Calculated properties

monoclinic ZrO2 in P21/c, Cl on O's site next to Si on Zr's site, charge 0, spin 1/2, on the O site with 3 Zr at a mean 2.09 Å, about C1 symmetry, nucleus: Zr with 6 O at 2.11 to 2.30 Å and 1 Cl at 2.54 Å, with the most spin by DD-PBE0 on HSE06 geometries (remark: hardly checked against measurements for such a metal; this charge is never the stable one; the orbital term is left out, and may be large; the isotropic part lacks core polarization) => ⁹¹Zr anisotropic hyperfine coupling constant b (A∥ = a + 2b) -10.8 MHz
HfO₄Zr in Pc, tungsten atom occupying a hafnium lattice site, polar orthorhombic phase, Hf and Zr in alternate (001) planes, charge -1, spin 3/2, about C1 symmetry, nucleus: Zr with 7 O at 2.05 to 2.24 Å, 3.41 Å from the atom with the most spin by r2SCAN on HSE06 geometries (remark: hardly checked against measurements for such a metal; the isotropic part lacks core polarization; in a test radical the isotropic part was over 25% off the all-electron value) => ⁹¹Zr anisotropic hyperfine coupling constant b (A∥ = a + 2b) 0.27 MHz